Calculated properties

PET-OMat-S+D3(BJ) (machine-learned potential) predicts that an atomically thin sheet of monoclinic W2S3Se (Cm, monoclinic) (1 layer) has a cleavage energy E_cl of 0.5 J/m^2. PBE+D3(BJ) gives an atomically thin sheet of monoclinic TiVTe4 (titanium vanadium telluride) (P2/m, monoclinic) (1 layer) a cleavage energy E_cl of 0.6 J/m^2. PBE+D3(BJ) gives a sheet of skippenite (Bi2Se2Te) (R-3m) (3 layers) a cleavage energy E_cl of 0.4 J/m^2. DFT-LDA gives a sheet of TiS2 (P63/mmc) (2 layers) a cleavage energy E_cl of 0.3 J/m^2. PBE+D3(BJ) predicts that a sheet of Ge2WCrTe6 (R3) (2 layers) has a cleavage energy E_cl of 0.5 J/m^2. r²SCAN+D3(BJ) predicts that an atomically thin sheet of rhombohedral SnZnSe2 (tin zinc selenide) (R3m, rhombohedral) (3 layers) has a cleavage energy E_cl of 0.4 J/m^2. MACE-MPA-0+D3(BJ) (machine-learned potential) predicts that an atomically thin sheet of monoclinic BiSbSeTe2 (Pm, monoclinic) (1 layer) has a cleavage energy E_cl of 0.4 J/m^2. PBE+D3(BJ) predicts that an atomically thin sheet of monoclinic W2MoReS8 (tungsten molybdenum rhenium sulfide) (Pm, monoclinic) (1 layer) has a cleavage energy E_cl of 0.6 J/m^2.